{"formula": "Lu2S3", "sg": "R-3c", "case": "at 600 K", "xc": "r2SCAN meta-GGA", "κ_ph ∥ a [W/m-K]": 2.8, "b-axis lattice thermal conductivity [W/m-K]": 2.8, "lattice thermal conductivity along [001] [W/m-K]": 3.6}